Simulation summary

When the etch step ClF3(g) → Cl (on 3 Ni) + 3 F (each on 3 Ni) (ClF3 breaking its Cl-F bond) on clean Ni(111) slab (surface area of 0.83 nm² per cell) is calculated with r2SCAN+rVV10, the zero-point contribution to the reaction energy, referenced to the separated reactants and taken to the product is 0.00 eV.
We ran harmonic transition-state theory on r2SCAN+rVV10//rev-vdW-DF2 on the reaction CH3CH(CH3)OH* → CH3C(CH3)OH* + H* on Ir(111) precovered with 1.9 (MeCp) per nm² (1.61 nm² cell) (remark: the same calculation in rev-vdW-DF2 missed its lab check on clean surfaces' barriers; may be too fast, as any rise to the separated fragments isn't counted) and found that its lg(k_fwd/s⁻¹) at 200 °C is 7.0, its lg(k_fwd/s⁻¹) at 300 °C is 7.9 and its lg(k_fwd/s⁻¹) at 400 °C is 8.6.
We ran B3LYP-D4/C-PCM on the transition state in the aqueous oxidation of the Si-H bond of Si-H on the dimer of a nine-atom cage cut from Si(100) and capped with H (a cluster model of silicon) by peracetic acid (3 further explicit waters, etchant at 1 mol/L, one-step oxidation; at this point: Si-O forms, H-O forms, Si-H breaks, O-O breaks and H transfer) and found that its length of the Si–H bond to the leaving group is 1.557 Å, its modulus of the imaginary frequency ω_i is 571 1/cm, its incipient Si–O bond length is 1.814 Å and its angle of the bond being formed to the leaving-group bond is 63 °.
We ran G0W0@ωB97X-D3(BJ)//ωB97X-D3(BJ) on gaseous GaMe3(PH3) (name: trimethyl(phosphine)gallium) (remark: not checked against measurements) and found that its BE of occupied level 2 (levels counted from the highest, degeneracies grouped) is 10.6 eV, its BE of occupied level 3 (levels counted from the highest, degeneracies grouped) is 13.1 eV, its BE of occupied level 4 (levels counted from the highest, degeneracies grouped) is 13.4 eV, its BE of occupied level 5 (levels counted from the highest, degeneracies grouped) is 14.0 eV, its BE of occupied level 6 (levels counted from the highest, degeneracies grouped) is 14.8 eV and its BE of occupied level 7 (levels counted from the highest, degeneracies grouped) is 21.1 eV.
We ran TASK on C on Si's site near the interface of nitrided SiO2 on the polar faces of 4H-SiC (3.2 Å into the 4H-SiC from interface 1, the Si face, (0001), of 4H-SiC against nitrided SiO2, at a site bonded to 4 C) (remark: one site in one model; the same calculation in HSE06 missed its lab check) and found that its (+1/0) charge transition level above the VBM of 4H-SiC is 0.34 eV and its (0/-1) charge transition level above the VBM of 4H-SiC is 2.21 eV.
We ran ωB97X-D3(BJ) on the homogeneous gas-phase protolytic reaction between Sn(CH₃O)₂Cl₂ and CH₃OH producing Sn(CH₃O)₃Cl and HCl and found that its entropy of activation at 298 K and 1 bar (singlet pathway, from separated reactants) is -165.8 J/(mol K) and its ΔE_ZPE (singlet TS minus separated reactants) is -7.0 kJ/mol.
When the reaction AsH2* → AsH* + H* (decomposition of an adsorbed fragment; the group's H moves to a surface Ge atom that is two bonds from its site, and its As atom bonds to a surface Ge atom that is two bonds from its site) at the two atoms of one dimer (Ge-AsH2 and Ge-H) on otherwise clean silicon (001)-(2×1) surface whose top atomic layer is germanium (A = 2.36 nm² per surface cell) is calculated with r2SCAN+rVV10 (remark: a bare dimer is flat rather than buckled in some state; a state with two lone dangling bonds may have a lower, spin-polarized form), the length of the newly formed H-Ge bond in the product is 1.53 Å and the length of the newly formed As-Ge bond in the product is 2.56 Å.
When the ligand transfer F* + SiBr4 → Br* + SiFBr3, which hands Br to a top In atom (originally bonded to 3 O and 3 F) on fluorinated bixbyite In₂O₃(111) with 3.4 F/nm² (surface area of 1.78 nm² per cell) is calculated with transition-state theory on HSE06-D3(BJ)//r2SCAN+rVV10 (remark: r2SCAN+rVV10 missed its lab check on barriers; a higher saddle may lie on the way; a lower path may exist; the barrier may be largely the molecule's release from another site; the reagent may bind far more strongly at the surface's O), the log10 k_ads→TS (s⁻¹) at 150 °C, adsorbed state as reactant is -0.9, the log10 k_ads→TS (s⁻¹) at 250 °C, adsorbed state as reactant is 1.8 and the log10 k_ads→TS (s⁻¹) at 350 °C, adsorbed state as reactant is 3.6.
When the oxidation of the silicon model compound SiH(SiH₃)(OH)–H at the Si–H bond with AcOOH in water (multistep oxidation in 1 M etchant with 3 extra explicit solvent waters) is calculated with r2SCAN-D4/SMD//B3LYP-D4 (remark: this method missed its lab check; in ωB97M-V/SMD it lies below a neighboring minimum, so is no barrier from that side), the free energy of TS1 with respect to the isolated reactants at 25 °C (Si–O formation with 2 H transfers) is 54.4 kJ/mol.
We ran r2SCAN ΔSCF on r2SCAN+rVV10 geometries on a surface Ga atom (bonded to 3 As, and to O of the adsorbate; 0.6 Å below the adsorbate-free surface's top heavy atom) beside intact adsorbed RuO4 on clean In₀.₅Ga₀.₅As(110) (surface coverage 0.69 nm⁻²) (remark: its lab check passed, but had no case like this; the alloy is an ordered stand-in; its calibration, in a metal, may not carry over; a bond of the surface opens) and found that its binding energy E_b of the gallium 2p3/2 level with respect to the vacuum level of the surface without adsorbates (calibrated to one measured line) is 1121.67 eV.
When Tl on Si's site at the perfect 60° dislocation in Si in Fd-3m (Burgers vector 1/2⟨110⟩, line along ⟨110⟩, glide plane (111), core structure: glide set, with a 5/7 ring and its core atoms paired along the line, one defect per 15.4 Å of line) is calculated with HSE06 on r2SCAN geometries (remark: the same calculation in r2SCAN missed its lab check), the segregation energy to the dislocation for charge state -1, sign chosen so that positive means attraction is 1.28 eV.
We ran r2SCAN+rVV10 on single Zr atom on freestanding monolayer 1H-MoSe₂ with one Mo and its six coordinating Se atoms removed (at the site of strongest binding) and found that its magnitude of z relative to the sheet midplane is 0.00 Å, its electrons lost by Zr according to Bader charge analysis is 1.66 e, its Hirshfeld moment on Zr is 0.00 μ_B, its total magnetic moment is 0.0 μ_B, its d_min(Zr–Se) is 2.64 Å and its d_min(Zr–Mo) is 2.87 Å.
We ran ωB97M-V//r2SCAN+rVV10 on Cl₂/hydroxylated wz-ZnO(0001) with a bridging OH coverage of 5.6 nm⁻² (coverage 0.92 per nm², reacted: split into Cl (on Zn) and Cl (on O and Zn), 1 Cl-Cl bond opened) (remark: not checked against measurements; the slab has an unscreened polarization field; other products may be lower) and found that its adsorption energy of the reacted state relative to the gas-phase molecule (negative if exothermic) is -2.14 eV.
We ran r2SCAN+rVV10 on ZrCl₄ adsorbed on fluorinated bixbyite Y₂O₃(111) with 9.3 F per nm² (coverage 0.52 × 10¹⁴ cm⁻², molecular state) (remark: one of several forms of this termination) and found that its shortest adsorbate–surface Cl–Y distance is 2.82 Å, its shortest adsorbate–surface Zr–O distance is 1.92 Å and its largest change in zirconium-chlorine bond length on adsorption is 0.216 Å.
We ran rev-vdW-DF2//r2SCAN+rVV10 on the reaction H2S(g) → S(surface) + H2(g) on ZrN(100) surface carrying 9.5 adsorbed sulfur atoms per nm², with no adsorbates beforehand (surface area of 0.84 nm² per cell) (remark: not checked against measurements; a rebuilt layer, which a real surface needn't reach; the slab may be too thin) and found that its mean ΔE_rxn from zero up to this coverage is -1.29 eV.
When a Ga vacancy near the SiO₂/GaN(11̄00) interface (interface 1, 6.3 Å into GaN, 4×N coordination) is calculated with DFT (r2SCAN) (remark: one site in one model; a metastable level in HSE06; the defect moves or rebonds away from this site; the same calculation in HSE06 missed its lab check), the E(+3/+2) − E_V, with E_V of GaN is 0.38 eV.